Calculated properties

The Sc_Mg–F_O complex in magnesium monoxide (lowest-energy configuration for each charge state) was studied in DFT-HSE06 (remark: the supercell may bias an open shell's anisotropy; not checked against measurements), where its change in formation energy at a hydrostatic volume change of -1.5% (charge +1, Fermi level at the valence band top) equals 129 meV, its change in formation energy at a hydrostatic volume change of +1.5% (charge +1, Fermi level at the valence band top) equals -125 meV, its change in formation energy at -2% biaxial strain in the (001) plane in the most favourable orientation (charge +1, Fermi level at the valence band top) equals 248 meV, its change in formation energy at +2% biaxial strain in the (001) plane in the most favourable orientation (charge +1, Fermi level at the valence band top) equals -221 meV, its change in formation energy at -1% strain under uniaxial stress along [110] in the most favourable orientation (charge +1, Fermi level at the valence band top) equals 75 meV and its change in formation energy at +1% strain under uniaxial stress along [110] in the most favourable orientation (charge +1, Fermi level at the valence band top) equals -26 meV.